Calculated properties

1. ZrSi4C5 in R3m: GGA-PBE energy of formation -0.12 eV per atom
2. NbTi2VSi4 in Pmmm: GGA-PBEsol calculated band gap 0.00 eV
3. ZrTa2NbN4 in Cmmm: SevenNet-l3i5 (machine-learned potential) lowest optical phonon at the zone centre (negative if imaginary) -145.0 cm⁻¹
4. Zr3N2O3 in Cmc2_1, -1.5% biaxial strain in the (001) plane: r²SCAN lattice constant a 3.908 Å, lattice constant b 10.59 Å, lattice constant c 10.93 Å, density 5.138 g/cm³, mean distance to the nearest neighbour 2.058 Å, shortest distance from N to its first shell of neighbours 2.028 Å